First-principles data

Crystal & Space group & Theory & Result \\
\hline
Sc2CoPdC & P4/mmm & DFT-r2SCAN & absolute value of the nuclear quadrupole coupling constant of cobalt 89.4 MHz; highest pure quadrupole resonance frequency of cobalt 19.2 MHz; principal EFG component V$_{zz}$ at the Pd site 4.25 ×10²¹ V/m²; quadrupole asymmetry parameter for palladium 0.00; absolute value of the nuclear quadrupole coupling constant of palladium 67.8 MHz; highest pure quadrupole resonance frequency of palladium 20.3 MHz \\
Ag$_{9}$ZnIn$_{2}$ & P4/mmm & DFT-r2SCAN & absolute value of the nuclear quadrupole coupling constant of indium 2.26 MHz; highest pure quadrupole resonance frequency of indium 0.377 MHz \\
Ti$_{2}$TaGaC$_{2}$ & P6$_{3}$/mmc & DFT-r2SCAN & absolute value of the nuclear quadrupole coupling constant of tantalum 443 MHz; highest pure quadrupole resonance frequency of tantalum 94.9 MHz; principal EFG component V$_{zz}$ at the Ga site -14.7 ×10²¹ V/m²; quadrupole asymmetry parameter for gallium 0.00; absolute value of the nuclear quadrupole coupling constant of gallium 60.6 MHz; highest pure quadrupole resonance frequency of gallium 30.3 MHz \\
La4AgSnO & Cmcm & DFT-r2SCAN & absolute value of the nuclear quadrupole coupling constant of oxygen 2.43 MHz; highest pure quadrupole resonance frequency of oxygen 0.730 MHz \\
PdCrIrO6 & P-31c & DFT-r2SCAN & absolute value of the nuclear quadrupole coupling constant of oxygen 5.75 MHz; highest pure quadrupole resonance frequency of oxygen 1.54 MHz \\
La$_{3}$CuAl & C2/m & DFT-r2SCAN & absolute value of the nuclear quadrupole coupling constant of aluminum 4.18 MHz; highest pure quadrupole resonance frequency of aluminum 1.21 MHz \\
AuHfN & Pmmn & DFT-r2SCAN & absolute value of the nuclear quadrupole coupling constant of nitrogen 0.502 MHz; highest pure quadrupole resonance frequency of nitrogen 0.409 MHz \\
MgScAlS$_{4}$ & Imma & DFT-r2SCAN & absolute value of the nuclear quadrupole coupling constant of scandium 7.87 MHz; highest pure quadrupole resonance frequency of scandium 1.63 MHz; principal EFG component V$_{zz}$ at the Al site -0.69 ×10²¹ V/m²; quadrupole asymmetry parameter for aluminum 0.86; absolute value of the nuclear quadrupole coupling constant of aluminum 2.45 MHz; highest pure quadrupole resonance frequency of aluminum 0.665 MHz \\
Y$_{16}$Mg$_{3}$Rh$_{4}$Al & R3m & DFT-r2SCAN & absolute value of the nuclear quadrupole coupling constant of aluminum 0.739 MHz; highest pure quadrupole resonance frequency of aluminum 0.222 MHz \\
BiZnFeO5 & P21/c & r2SCAN+U & absolute value of the nuclear quadrupole coupling constant of zinc 18.3 MHz; highest pure quadrupole resonance frequency of zinc 5.46 MHz; principal EFG component V$_{zz}$ at the Fe site 5.80 ×10²¹ V/m²; quadrupole asymmetry parameter for iron 0.15 \\
TlCdVBr6 & C2 & r2SCAN+U+rVV10 & absolute value of the nuclear quadrupole coupling constant of vanadium 7.93 MHz; highest pure quadrupole resonance frequency of vanadium 1.56 MHz \\
Zr2Ru5B2P & P4/mbm & DFT-r2SCAN & absolute value of the nuclear quadrupole coupling constant of boron 0.078 MHz; highest pure quadrupole resonance frequency of boron 0.039 MHz; principal EFG component V$_{zz}$ at the P site 3.57 ×10²¹ V/m²; quadrupole asymmetry parameter for phosphorus 0.00 \\
Zr$_{3}$Ni$_{2}$PdZn$_{3}$ & P$\bar{6}$2m & DFT-r2SCAN & absolute value of the nuclear quadrupole coupling constant of nickel 25.6 MHz; highest pure quadrupole resonance frequency of nickel 12.8 MHz; principal EFG component V$_{zz}$ at the Pd site 2.23 ×10²¹ V/m²; quadrupole asymmetry parameter for palladium 0.00; absolute value of the nuclear quadrupole coupling constant of palladium 35.5 MHz; highest pure quadrupole resonance frequency of palladium 10.7 MHz \\
Ca4BiSbS & Cmcm & r2SCAN+rVV10 & absolute value of the nuclear quadrupole coupling constant of antimony 155 MHz; highest pure quadrupole resonance frequency of antimony 46.4 MHz; principal EFG component V$_{zz}$ at the S site 4.28 ×10²¹ V/m²; quadrupole asymmetry parameter for sulfur 0.00; absolute value of the nuclear quadrupole coupling constant of sulfur 7.19 MHz; highest pure quadrupole resonance frequency of sulfur 3.59 MHz \\
AgIn$_{5}$Se$_{4}$S$_{4}$ & P$\bar{4}$2m & r2SCAN+rVV10 & absolute value of the nuclear quadrupole coupling constant of sulfur 13.6 MHz; highest pure quadrupole resonance frequency of sulfur 6.85 MHz \\
CrGeOS & Cm & DFT-r2SCAN & absolute value of the nuclear quadrupole coupling constant of germanium 77.0 MHz; highest pure quadrupole resonance frequency of germanium 12.5 MHz; principal EFG component V$_{zz}$ at the O site -7.38 ×10²¹ V/m²; quadrupole asymmetry parameter for oxygen 0.66; absolute value of the nuclear quadrupole coupling constant of oxygen 4.57 MHz; highest pure quadrupole resonance frequency of oxygen 1.28 MHz \\
TiNb$_{2}$B$_{6}$ & P6/mmm & DFT-r2SCAN & absolute value of the nuclear quadrupole coupling constant of niobium 37.1 MHz; highest pure quadrupole resonance frequency of niobium 6.18 MHz; principal EFG component V$_{zz}$ at the B site -0.14 ×10²¹ V/m²; quadrupole asymmetry parameter for boron 0.79; absolute value of the nuclear quadrupole coupling constant of boron 0.136 MHz; highest pure quadrupole resonance frequency of boron 0.075 MHz \\
Th$_{2}$Cu$_{4}$GaSi$_{3}$ & P$\bar{4}$m2 & DFT-r2SCAN & absolute value of the nuclear quadrupole coupling constant of gallium 41.3 MHz; highest pure quadrupole resonance frequency of gallium 20.6 MHz \\
SrPdGeSi$_{2}$ & I4mm & DFT-r2SCAN & absolute value of the nuclear quadrupole coupling constant of palladium 22.9 MHz; highest pure quadrupole resonance frequency of palladium 6.87 MHz; principal EFG component V$_{zz}$ at the Ge site -6.17 ×10²¹ V/m²; quadrupole asymmetry parameter for germanium 0.00; absolute value of the nuclear quadrupole coupling constant of germanium 29.3 MHz; highest pure quadrupole resonance frequency of germanium 4.88 MHz \\
LaTaNbGe$_{2}$ & I$\bar{4}$m2 & DFT-r2SCAN & absolute value of the nuclear quadrupole coupling constant of tantalum 747 MHz; highest pure quadrupole resonance frequency of tantalum 160 MHz; principal EFG component V$_{zz}$ at the Nb site 3.56 ×10²¹ V/m²; quadrupole asymmetry parameter for niobium 0.00; absolute value of the nuclear quadrupole coupling constant of niobium 27.6 MHz; highest pure quadrupole resonance frequency of niobium 4.59 MHz \\
SrCaZn2Si2 & P-3m1 & DFT-r2SCAN & absolute value of the nuclear quadrupole coupling constant of calcium 0.171 MHz; highest pure quadrupole resonance frequency of calcium 0.037 MHz; principal EFG component V$_{zz}$ at the Zn site 12.1 ×10²¹ V/m²; quadrupole asymmetry parameter for zinc 0.00; absolute value of the nuclear quadrupole coupling constant of zinc 35.6 MHz; highest pure quadrupole resonance frequency of zinc 10.7 MHz \\
Ba$_{2}$ZrW$_{2}$N$_{6}$ & R$\bar{3}$m & DFT-r2SCAN & absolute value of the nuclear quadrupole coupling constant of zirconium 16.1 MHz; highest pure quadrupole resonance frequency of zirconium 4.84 MHz; principal EFG component V$_{zz}$ at the W site 51.1 ×10²¹ V/m²; quadrupole asymmetry parameter for tungsten 0.00; principal EFG component V$_{zz}$ at the N site 5.18 ×10²¹ V/m²; quadrupole asymmetry parameter for nitrogen 0.71 \\
LaCeO$_{2}$Te & I4mm & DFT-r2SCAN & absolute value of the nuclear quadrupole coupling constant of oxygen 0.335 MHz; highest pure quadrupole resonance frequency of oxygen 0.091 MHz; principal EFG component V$_{zz}$ at the Te site -0.54 ×10²¹ V/m²; quadrupole asymmetry parameter for tellurium 0.51 \\
Ca$_{2}$NiN$_{2}$ & I4/mmm & DFT-r2SCAN & absolute value of the nuclear quadrupole coupling constant of nickel 10.0 MHz; highest pure quadrupole resonance frequency of nickel 5.01 MHz; principal EFG component V$_{zz}$ at the N site -2.28 ×10²¹ V/m²; quadrupole asymmetry parameter for nitrogen 0.04; absolute value of the nuclear quadrupole coupling constant of nitrogen 1.13 MHz; highest pure quadrupole resonance frequency of nitrogen 0.857 MHz \\
SrNiRuO6 & C2 & r2SCAN+U & absolute value of the nuclear quadrupole coupling constant of nickel 9.36 MHz; highest pure quadrupole resonance frequency of nickel 4.85 MHz; principal EFG component V$_{zz}$ at the Ru site -9.75 ×10²¹ V/m²; quadrupole asymmetry parameter for ruthenium 0.19; absolute value of the nuclear quadrupole coupling constant of ruthenium 108 MHz; highest pure quadrupole resonance frequency of ruthenium 32.3 MHz \\
NaHIBr & Cm & r2SCAN+rVV10 & absolute value of the nuclear quadrupole coupling constant of hydrogen 0.035 MHz; highest pure quadrupole resonance frequency of hydrogen 0.026 MHz; principal EFG component V$_{zz}$ at the I site 41.4 ×10²¹ V/m²; quadrupole asymmetry parameter for iodine 0.03; absolute value of the nuclear quadrupole coupling constant of iodine 689 MHz; highest pure quadrupole resonance frequency of iodine 207 MHz \\
Ca$_{2}$Cu$_{2}$Ag & C2/c & DFT-r2SCAN & absolute value of the nuclear quadrupole coupling constant of copper 27.1 MHz; highest pure quadrupole resonance frequency of copper 14.2 MHz; principal EFG component V$_{zz}$ at the Ag site -4.42 ×10²¹ V/m²; quadrupole asymmetry parameter for silver 0.61 \\
AcScGa$_{2}$O$_{6}$ & R$\bar{3}$ & DFT-r2SCAN & absolute value of the nuclear quadrupole coupling constant of gallium 19.9 MHz; highest pure quadrupole resonance frequency of gallium 9.95 MHz; principal EFG component V$_{zz}$ at the Ac site -80.3 ×10²¹ V/m²; quadrupole asymmetry parameter for actinium 0.00; principal EFG component V$_{zz}$ at the O site -3.92 ×10²¹ V/m²; quadrupole asymmetry parameter for oxygen 0.95 \\
LaBSe$_{3}$ & P2$_{1}$/c & DFT-r2SCAN & absolute value of the nuclear quadrupole coupling constant of boron 1.93 MHz; highest pure quadrupole resonance frequency of boron 0.970 MHz \\
RbGaUCl6 & P-31c & r2SCAN+U & absolute value of the nuclear quadrupole coupling constant of gallium 2.83 MHz; highest pure quadrupole resonance frequency of gallium 1.42 MHz; principal EFG component V$_{zz}$ at the Cl site 3.43 ×10²¹ V/m²; quadrupole asymmetry parameter for chlorine 0.98; absolute value of the nuclear quadrupole coupling constant of chlorine 6.78 MHz; highest pure quadrupole resonance frequency of chlorine 3.90 MHz \\
NaLiGe2Cl6 & R3 & r2SCAN+rVV10 & absolute value of the nuclear quadrupole coupling constant of lithium 0.041 MHz; highest pure quadrupole resonance frequency of lithium 0.021 MHz \\
CsCaVS$_{4}$ & P2$_{1}$/m & r2SCAN+rVV10 & absolute value of the nuclear quadrupole coupling constant of calcium 2.02 MHz; highest pure quadrupole resonance frequency of calcium 0.419 MHz; principal EFG component V$_{zz}$ at the V site -1.39 ×10²¹ V/m²; quadrupole asymmetry parameter for vanadium 0.62; absolute value of the nuclear quadrupole coupling constant of vanadium 1.75 MHz; highest pure quadrupole resonance frequency of vanadium 0.359 MHz \\